Calculated properties

r2SCAN+SOC gives valence-band holes in orthorhombic Ba2InAsS5 (Cmc2_1) a thermoelectric power at 900 K and a carrier density of 1e+18 cm⁻³ of 695 uV/K, a thermoelectric power at 900 K and a carrier density of 1e+19 cm⁻³ of 498 uV/K, a thermoelectric power at 900 K and a carrier density of 1e+20 cm⁻³ of 300 uV/K and a thermoelectric power at 900 K and a carrier density of 1e+21 cm⁻³ of 106 uV/K.

r2SCAN+SOC predicts that holes in Ba2HfSnO6 (Fm-3m) has a thermoelectric power at 300 K and a carrier density of 1e+18 cm⁻³ of 742 uV/K, a thermoelectric power at 300 K and a carrier density of 1e+19 cm⁻³ of 544 uV/K, a thermoelectric power at 300 K and a carrier density of 1e+20 cm⁻³ of 348 uV/K and a thermoelectric power at 300 K and a carrier density of 1e+21 cm⁻³ of 160 uV/K.